Simulation summary

When Ga2SSe2 [I41md, no. 109] (pressurized to 2 GPa) is calculated with hybrid DFT (HSE06), the strong-absorption onset (α = 10 μm⁻¹) is 4.085 eV, the 589 nm reflectivity is 17.03 %, the refractive index at 589 nm is 2.406, the optical extinction coefficient at a wavelength of 589 nm is 0.000, the refractive index at 193 nm is 2.708 and the optical extinction coefficient at a wavelength of 193 nm is 1.611.
We ran DFT (PBEsol) on AlIn4P4Sb [Imm2, no. 44] ((001) biaxial strain, ε∥ = +3%, ε⊥ = 0) and found that its strong-absorption onset (α = 10 μm⁻¹) is 1.674 eV, its 589 nm reflectivity is 39.68 %, its refractive index at 589 nm is 4.117, its refractive index at 193 nm is 0.963 and its optical extinction coefficient at a wavelength of 193 nm is 2.280.
When KTaF6 [R-3m] is calculated with DFT (r2SCAN), the strong-absorption onset (α = 10 μm⁻¹) is 7.095 eV, the 589 nm reflectivity is 4.054 %, the refractive index at 589 nm is 1.504, the optical extinction coefficient at a wavelength of 589 nm is 0.000, the refractive index at 193 nm is 1.813 and the optical extinction coefficient at a wavelength of 193 nm is 0.000.
When SnCdAg2Te4 [I-42m, no. 121] is calculated with MGGAC, the strong-absorption onset (α = 10 μm⁻¹) is 1.716 eV, the 589 nm reflectivity is 24.17 %, the refractive index at 589 nm is 2.770, the optical extinction coefficient at a wavelength of 589 nm is 0.631, the refractive index at 193 nm is 1.712 and the optical extinction coefficient at a wavelength of 193 nm is 2.012.
We ran TM on antimony trisulfide [R-3c, no. 167] (pressurized to 1 GPa) and found that its strong-absorption onset (α = 10 μm⁻¹) is 1.855 eV, its 589 nm reflectivity is 40.99 %, its refractive index at 589 nm is 4.404, its optical extinction coefficient at a wavelength of 589 nm is 0.808, its refractive index at 193 nm is 1.512 and its optical extinction coefficient at a wavelength of 193 nm is 1.637. As measured, Sb2S3 (Pnma) at ambient pressure has a refractive index of 3.308 (at 1550 nm, crystalline state, ellipsometry).
We ran hybrid DFT (HSE06) on BiIn2LaSe4 [P2/m, no. 10] (-1.2% equibiaxial strain in (010)) and found that its strong-absorption onset (α = 10 μm⁻¹) is 1.594 eV, its 589 nm reflectivity is 44.26 %, its refractive index at 589 nm is 4.392, its optical extinction coefficient at a wavelength of 589 nm is 1.564, its refractive index at 193 nm is 1.033 and its optical extinction coefficient at a wavelength of 193 nm is 2.018.
We ran DFT (r2SCAN) on magnesium orthosilicate [P-3m1, no. 164] (under uniaxial strain of -2.25% in the [1-100] direction, other dimensions fixed) and found that its strong-absorption onset (α = 10 μm⁻¹) is 7.007 eV, its 589 nm reflectivity is 5.982 %, its refractive index at 589 nm is 1.647, its optical extinction coefficient at a wavelength of 589 nm is 0.000, its refractive index at 193 nm is 1.886 and its optical extinction coefficient at a wavelength of 193 nm is 0.071. Measurements on unstrained Mg2SiO4 (forsterite, Pnma) find a refractive index of 1.63 (at 589 nm, anisotropic crystal).
When Ag2CaS2 [P-3m1, no. 164] (pressurized to 20 GPa) is calculated with TASK, the strong-absorption onset (α = 10 μm⁻¹) is 4.003 eV, the 589 nm reflectivity is 20.68 %, the refractive index at 589 nm is 2.668, the optical extinction coefficient at a wavelength of 589 nm is 0.003, the refractive index at 193 nm is 2.429 and the optical extinction coefficient at a wavelength of 193 nm is 1.689.
When Mg2PbSnSe2Te2 [P3m1, no. 156] is calculated with hybrid DFT (HSE06), the strong-absorption onset (α = 10 μm⁻¹) is 2.654 eV, the 589 nm reflectivity is 27.16 %, the refractive index at 589 nm is 3.174, the optical extinction coefficient at a wavelength of 589 nm is 0.097, the refractive index at 193 nm is 1.532 and the optical extinction coefficient at a wavelength of 193 nm is 1.643.
When Lu4Si3GeO14 [R-3m, no. 166] is calculated with hybrid DFT (HSE06), the strong-absorption onset (α = 10 μm⁻¹) is 7.582 eV, the 589 nm reflectivity is 9.396 %, the refractive index at 589 nm is 1.884, the optical extinction coefficient at a wavelength of 589 nm is 0.000, the refractive index at 193 nm is 2.153 and the optical extinction coefficient at a wavelength of 193 nm is 0.000.
We ran hybrid DFT (HSE06) on Sn3MnO8 [R-3m, no. 166] (lattice fixed to that of MnPt3O8) and found that its strong-absorption onset (α = 10 μm⁻¹) is 4.146 eV, its 589 nm reflectivity is 13.90 %, its refractive index at 589 nm is 2.189, its optical extinction coefficient at a wavelength of 589 nm is 0.000, its refractive index at 193 nm is 2.139 and its optical extinction coefficient at a wavelength of 193 nm is 0.894.
When YbLaH2O4 [Pm, no. 6] (-0.8% equibiaxial strain in (100)) is calculated with hybrid DFT (HSE06), the strong-absorption onset (α = 10 μm⁻¹) is 6.603 eV, the 589 nm reflectivity is 8.564 %, the refractive index at 589 nm is 1.827, the optical extinction coefficient at a wavelength of 589 nm is 0.000, the refractive index at 193 nm is 2.247 and the optical extinction coefficient at a wavelength of 193 nm is 0.085.
When MgK2IBr3 [Immm, no. 71] (pressurized to 1.5 GPa) is calculated with DFT (PBEsol), the strong-absorption onset (α = 10 μm⁻¹) is 4.824 eV, the 589 nm reflectivity is 10.10 %, the refractive index at 589 nm is 1.931, the optical extinction coefficient at a wavelength of 589 nm is 0.000, the refractive index at 193 nm is 2.619 and the optical extinction coefficient at a wavelength of 193 nm is 0.947.
When B6NP5 [Pmm2, no. 25] is calculated with DD-RSH-CAM, the strong-absorption onset (α = 10 μm⁻¹) is 4.202 eV, the 589 nm reflectivity is 24.75 %, the refractive index at 589 nm is 2.980, the optical extinction coefficient at a wavelength of 589 nm is 0.005, the refractive index at 193 nm is 4.479 and the optical extinction coefficient at a wavelength of 193 nm is 1.802.
We ran r²SCAN+rVV10 on SnHf2S5Se [P3m1, no. 156] and found that its strong-absorption onset (α = 10 μm⁻¹) is 2.165 eV, its 589 nm reflectivity is 33.90 %, its refractive index at 589 nm is 3.753, its optical extinction coefficient at a wavelength of 589 nm is 0.346, its refractive index at 193 nm is 2.452 and its optical extinction coefficient at a wavelength of 193 nm is 1.769.
We ran DD-RSH-CAM on AgBGeS4 [I-4, no. 82] and found that its strong-absorption onset (α = 10 μm⁻¹) is 3.759 eV, its 589 nm reflectivity is 19.12 %, its refractive index at 589 nm is 2.554, its optical extinction coefficient at a wavelength of 589 nm is 0.000, its refractive index at 193 nm is 2.871 and its optical extinction coefficient at a wavelength of 193 nm is 1.379.